| Formula | Space group | Theory | Median optical excitation energy [eV] |
|---|---|---|---|
| KTaO3 | Pm-3m | MS0 | 6.379 |
| CsScCdS3 | Cmcm, #63 | GGA-PBEsol | 5.165 |